First-principles data

Na4Ru(NO2)6·H2O [C2/c, no. 15] | r2SCAN meta-GGA | distance to the next valence band 0.00 eV
La2Ni2Zn [C2/c] | r2SCAN meta-GGA | states at the Fermi level 0.66 per eV per atom
CrAlRbF6 [Imma, no. 74] | r²SCAN+U shifted to the HSE06 gap | onset of direct absorption at 1 per μm 5.32 eV | calculated onset above band gap 1.64 eV | onset of direct absorption at 10 per μm 9.92 eV | direct absorption at 589 nm 0.00 per μm | efficiency of an ideal solar cell 0.5 μm thick by direct absorption 0.1 %
AlRuCoTi [F-43m, no. 216] | r2SCAN meta-GGA | elastic constant (C11) 405 GPa | elastic constant (C12) 122 GPa | elastic constant (C44) 132 GPa
SbO(PO4) [C2/c] | HSE06 hybrid DFT | calculated band gap 4.84 eV
C12H12ClN3O5 [P-1, no. 2] | r²SCAN+rVV10 | volume 9.8 Å³ per atom
Y4NiZn3 [P4/mmm] | r2SCAN meta-GGA | interband ε2 (3 eV) 12 | interband ε2 (5 eV) 5.9
InAgY [P-6m2, no. 187] | r2SCAN meta-GGA | states at the Fermi level 0.64 per eV per atom
Tc3AlO12 [R3c, no. 161] | r2SCAN meta-GGA | distance to the next valence band 0.00 eV
Sn3Lu5 [P63/mcm, no. 193] | r2SCAN meta-GGA | resistivity times mean free path along worst axis 44.1 ×10⁻¹⁶ Ω m²
RuPuSr2O6 [P21/c, no. 14] | r²SCAN+U | other spins edge below the valence band top 0.55 eV | other spins edge above the conduction band bottom 1.81 eV
C5H8N4O3 [P21] | r²SCAN+rVV10 | bulk over shear modulus 2.56 | longitudinal sound speed 3.84 km/s | transverse sound speed 1.95 km/s | mean sound speed 2.18 km/s | Debye temperature 313 K | minimum lattice thermal conductivity 1.0 W/(m K)